formula  functional  remark  result
P6/mmm LaZn5(10-10) on I-42m Cu2CdSnS4(001)  r²SCAN+rVV10  this method failed a lab check: work of separation  ideal work of separation (W$_{sep}$) 1.89 J m-2
film of tetragonal Nb$_3$Si(100) on fcc Pt(111)  r²SCAN+rVV10  -  ideal work of separation (W$_{sep}$) 5.40 J m-2; smallest cross-interface atomic separation 2.37 Å; contact potential across the interface -2.13 eV
film of zircon-type CaCrO$_4$(101) on cubic AlAs(110)  r²SCAN+rVV10  -  ideal work of separation (W$_{sep}$) 0.92 J m-2; smallest cross-interface atomic separation 1.80 Å; dipole potential step across the interface 0.78 eV
film of cubic NbRuSb(100) on orthorhombic Ba$_5$Sb$_4$(100)  r²SCAN+rVV10  -  ideal work of separation (W$_{sep}$) 1.60 J m-2; smallest cross-interface atomic separation 2.76 Å; dipole potential step across the interface 0.00 eV
Fm-3m Ir(111) on P3121 AlPO4(10-10)  r²SCAN+rVV10  this method failed a lab check: work of separation  ideal work of separation (W$_{sep}$) 0.76 J m-2
film of defect chalcopyrite ZnAl$_2$Te$_4$(001) on cubic FeSi(100)  r²SCAN+rVV10  -  ideal work of separation (W$_{sep}$) 1.68 J m-2; smallest cross-interface atomic separation 2.33 Å; dipole potential step across the interface 0.59 eV
I4/mmm TiAl3(001) on Cmcm Sr2Ta2O7(010)  r²SCAN+rVV10  this method failed a lab check: work of separation  ideal work of separation (W$_{sep}$) 1.46 J m-2
P63/mmc MoSe2(0001) on Cmcm TlI(010)  r²SCAN+rVV10  -  ideal work of separation (W$_{sep}$) 0.31 J m-2; smallest cross-interface atomic separation 3.53 Å; dipole potential step across the interface 0.01 eV
Fm-3m CaF2(111) on I4/mmm Na4OI2(001)  r²SCAN+rVV10  -  ideal work of separation (W$_{sep}$) 0.21 J m-2; smallest cross-interface atomic separation 2.42 Å; dipole potential step across the interface -0.53 eV
film of tetragonal ZnCN$_2$(100) on tetragonal KN$_3$(112)  r²SCAN+rVV10  -  ideal work of separation (W$_{sep}$) 0.56 J m-2; smallest cross-interface atomic separation 2.07 Å; dipole potential step across the interface 1.30 eV
Fm-3m ThN(100) on Pnma Ni2Si(100)  r²SCAN+rVV10  -  ideal work of separation (W$_{sep}$) 3.50 J m-2; smallest cross-interface atomic separation 1.99 Å; contact potential across the interface -2.02 eV
film of columbite CaNb$_2$O$_6$(010) on cubic AlP(110)  r²SCAN+rVV10  -  ideal work of separation (W$_{sep}$) 1.30 J m-2; smallest cross-interface atomic separation 1.78 Å; dipole potential step across the interface -0.71 eV
film of rhombohedral RbYS$_2$(10$\bar{1}$1) on trigonal Sm$_2$O$_2$S(01$\bar{1}$1)  r²SCAN+rVV10  -  ideal work of separation (W$_{sep}$) 0.87 J m-2; smallest cross-interface atomic separation 2.26 Å; dipole potential step across the interface -0.82 eV
film of antifluorite Ir$_2$P(100) on tetragonal FePt(001)  r²SCAN+rVV10  -  ideal work of separation (W$_{sep}$) 6.52 J m-2; smallest cross-interface atomic separation 2.58 Å; contact potential across the interface 0.71 eV
film of D0a TaNi$_3$(010) on rhombohedral RbTbSe$_2$(10$\bar{1}$4)  r²SCAN+rVV10  this method failed a lab check: work of separation  ideal work of separation (W$_{sep}$) 1.92 J m-2
film of orthorhombic PdS$_2$(001) on cubic LaN(100)  r²SCAN+rVV10  -  ideal work of separation (W$_{sep}$) 0.76 J m-2; smallest cross-interface atomic separation 2.93 Å; dipole potential step across the interface 1.33 eV
Ta(110) on anatase-type TiO$_2$(001)  r²SCAN+rVV10  this method failed a lab check: a work of adhesion's change between two substrates  separation work 2.81 J m-2; effective work of adhesion min(W$_{sep}$, 2γ_metal) 2.81 J m-2; contact angle 91 deg
Ru(0001) on CaF$_2$(111)  r²SCAN+rVV10  this method failed a lab check: a work of adhesion's change between two substrates  separation work 0.59 J m-2; effective work of adhesion min(W$_{sep}$, 2γ_metal) 0.59 J m-2; contact angle 145 deg
Ta$_2$Se$_3$ in bilayer form  r²SCAN+rVV10  this method failed a lab check: work of separation  work of adhesion (W$_{ad}$) 0.331 J m-2
Pnma Sr2Si(100) on R-3c LaAlO3(0001)  r²SCAN+rVV10  -  ideal work of separation (W$_{sep}$) 1.10 J m-2; smallest cross-interface atomic separation 2.48 Å; dipole potential step across the interface 0.31 eV
film of orthorhombic BaZnOS(010) on cubic MgRh$_2$O$_4$(100)  r²SCAN+rVV10  -  ideal work of separation (W$_{sep}$) 1.40 J m-2; smallest cross-interface atomic separation 2.02 Å; dipole potential step across the interface -0.68 eV
film of orthorhombic CaTiO$_3$(001) on tetragonal CuInS$_2$(110)  r²SCAN+rVV10  -  ideal work of separation (W$_{sep}$) 1.10 J m-2; smallest cross-interface atomic separation 2.19 Å; dipole potential step across the interface -1.09 eV
film of rhombohedral GeTe(11$\bar{2}$0) on trigonal Te(10$\bar{1}$0)  r²SCAN+rVV10  -  ideal work of separation (W$_{sep}$) 0.45 J m-2; smallest cross-interface atomic separation 3.02 Å; dipole potential step across the interface 0.48 eV
film of hexagonal HfB$_2$(10$\bar{1}$1) on tetragonal AgLaOS(001)  r²SCAN+rVV10  this method failed a lab check: work of separation  ideal work of separation (W$_{sep}$) 1.71 J m-2